Calculated properties

At the r²SCAN level, an O atom (neighbours Ga at 1.81 Å (which has 4 O), Ga at 1.81 Å (4 O), In at 2.46 Å (5 O); 2.62 Å from the defect) at interstitial H (charge -1; as H on metal; nearest metals In at 1.9 Å, In at 2.0 Å, Ga at 3.2 Å, Ga at 3.3 Å and Ga at 3.4 Å) in amorphous form of InGaZnO4 (remark: such values missed their lab check; a learned potential made the glass; usually not the lowest form at this charge; includes a lasting rearrangement of the glass) shows a quadrupole coupling C_Q of ¹⁷O of 5.14 MHz and a field-gradient asymmetry η of 0.09.
According to HSE06 on r2SCAN geometries, an O atom (neighbours In at 2.02 Å (which has 5 O), In at 2.04 Å (5 O), In at 2.15 Å (4 O); 3.19 Å from the defect) at an O vacancy (charge 0; the missing O was bonded to 2 In and 1 Ga; nearest metals In at 1.7 Å, In at 1.8 Å, Ga at 2.2 Å, In at 3.6 Å and Zn at 3.8 Å) in a-In–Ga–Zn–O with cation ratio In:Ga:Zn = 10:1:1 (remark: such values missed their lab check; a learned potential made the glass; it may ionize in a larger cell) has a quadrupole coupling C_Q of ¹⁷O of 4.72 MHz and a field-gradient asymmetry η of 0.42.